DFT results

PBEsol gives gold (Au) a bulk modulus K of 175 GPa. Experimentally, it has a bulk modulus of 173.5 GPa (fcc, 298 K).
HISS gives SrMgZn (P4/nmm) a near-Fermi-level density of states (DOS, window half-width ≈ 0.2 eV) of 0.493 states/eV per atom.
PBEsol predicts that ordered In0.5Al0.5P0.75As0.25 (R3m) (+3% equibiaxial strain in (0001), other strain components zero) has a lowest zone-centre optic mode frequency (negative when imaginary) of 42.66 cm-1.
r2SCAN gives In3BN2P2 (Pm) a ρ of 5.485 g/cm3, an average nearest-neighbor distance ⟨dNN⟩ of 1.988 Å, a lattice parameter along the a axis of 5.886 Å, a unit-cell parameter b of 3.556 Å, a length of lattice vector c of 6.440 Å and a ∠(a, c) of the conventional cell of 90.27 degrees.
SOGGA predicts that MgV2S4 (C2/m) (same cell size and shape as MgV2Se4) has a net magnetization of 0.05 μB/atom.
HISS gives LaNiSi2 (R-3m) a volume of 18.0 A^3/atom.
PET-MAD-S 1.6 (machine-learned potential) predicts that Ru3ZnSi2 (P4/mmm) has a shear modulus (VRH average) of 110.3 GPa, a VRH Young's modulus of 282.0 GPa, an elastic stiffness c11 of 380.9 GPa, an elastic stiffness c12 of 143.4 GPa, an elastic stiffness c13 of 126.8 GPa and an elastic stiffness c33 of 351.8 GPa.
PBEsol gives In2Al3P5 (R3m) a transverse sound velocity vt of the polycrystalline aggregate of 3.368 km/s and a Debye temperature ΘD from the average sound velocity of 397.0 K.